Computed values

gas-phase abstraction reaction of F atoms with AlH(CH3)2 to give AlH(CH2)(CH3) and HF; ωB97X-D3(BJ); length of the reacting C–H bond in the first reactant 1.11 Å; Mayer bond order of the reacting C-H bond in the first reactant 0.93; net charge on the Al atom in reactant 1 by Hirshfeld partitioning 0.55 e; q(C) at the reaction center of reactant 1 (Hirshfeld) -0.32 e
the gas-phase abstraction Al(CH3CH(CH3)O)(CH3)2 + O → Al(CH3C(CH3)O)(CH3)2 + OH; ωB97X-D3(BJ); length of the reacting C–H bond in the first reactant 1.11 Å; Mayer bond order of the reacting C-H bond in the first reactant 0.92; net charge on the Al atom in reactant 1 by Hirshfeld partitioning 0.61 e; q(C) at the reaction center of reactant 1 (Hirshfeld) 0.03 e
the gas-phase abstraction Ru(C2H5)Cp(CO)2 + O → Ru(CH3CH)Cp(CO)2 + OH; ωB97X-D3(BJ); length of the reacting C–H bond in the first reactant 1.10 Å; Mayer bond order of the reacting C-H bond in the first reactant 0.95; net charge on the Ru atom in reactant 1 by Hirshfeld partitioning 0.33 e; q(C) at the reaction center of reactant 1 (Hirshfeld) -0.20 e
vapor-phase conversion of Al(C2H5)3 and NH2 into Al(C2H4)(C2H5)2 and NH3 by an abstraction mechanism; ωB97X-D3(BJ); length of the reacting C–H bond in the first reactant 1.10 Å; Mayer bond order of the reacting C-H bond in the first reactant 0.96; net charge on the Al atom in reactant 1 by Hirshfeld partitioning 0.57 e; q(C) at the reaction center of reactant 1 (Hirshfeld) -0.12 e
pre-reaction complex for the gas-phase abstraction reaction W(CH3)6 + NH2 → W(CH2)(CH3)5 + NH3, calculated as a doublet; ωB97X-D3(BJ); scissile C–H bond distance 1.10 Å; Mayer bond index of the C-H bond that the reaction cleaves 0.95; nitrogen–hydrogen distance for the bond that the reaction forms 2.51 Å; Mayer bond order of the N–H bond formed in the reaction 0.00
reactant complex of the gas-phase abstraction Cu(iPr-amd) + NH2 → Cu(CH3CH(CH3)NC(CH3)NC(CH3)CH3) + NH3, doublet; iPr-amd: N,N'-diisopropylacetamidinate; ωB97X-D3(BJ); scissile C–H bond distance 1.10 Å; Mayer bond index of the C-H bond that the reaction cleaves 0.90; nitrogen–hydrogen distance for the bond that the reaction forms 5.38 Å; Mayer bond order of the N–H bond formed in the reaction 0.00